Ga4Se3S in P63mc, hexagonal; r²SCAN+rVV10 shifted to the HSE06 gap; calculated onset–gap separation (E_onset − E_gap) 0.23 eV; lowest photon energy with direct absorption coefficient α_dir ≥ 10 μm⁻¹ 3.67 eV; direct-transition absorption coefficient α(589 nm) 0.76 per μm; ideal PCE at 0.5 μm absorber thickness (direct transitions only) 15.9 %